Crystal  Space group  Functional  Result
ScInAl2  P4/mmm  r²SCAN  In quadrupolar coupling constant C_Q (absolute value) 169 MHz; In NQR frequency ν_NQR (highest line) 28.2 MHz; EFG tensor eigenvalue V_zz for Al 2.01 ×10²¹ V/m²; Al quadrupolar asymmetry parameter η_Q 0.23; Al quadrupolar coupling constant C_Q (absolute value) 7.12 MHz; Al NQR frequency ν_NQR (highest line) 2.11 MHz
RbAuH2  I4/mcm  HSE  calculated minimum direct band gap 3.34 eV; calculated electronic band gap E_g with SOC included 2.07 eV; calculated spin-orbit-corrected direct band-gap energy 3.12 eV